Calculated properties

* O-covered Ir(111) (0.25 ML, fcc sites, 2×2), C atom (bonded to H and C, and to 2 Ir of the surface) of intact adsorbed C2H2, coverage 0.98 per nm²: r2SCAN ΔSCF on r2SCAN+rVV10 geometries (remark: a bond of the surface opens) binding energy of the C 1s photoemission line (zero at the Fermi level, calibrated using one measured line) 283.36 eV
* the reaction Ni(acac)2* → Ni(CH3C(O)CHC(CH2)O)(acac)* + H* on Ni/Si-terminated NiSi(111) precovered with 2.6 H per nm², 1.54 nm² cell, acac: acetylacetonate: rev-vdW-DF2 (remark: this method missed its lab check on clean surfaces' barriers; it binds differently on the clean surface) ΔETS relative to the clean surface (gas-phase reference for both) 0.78 eV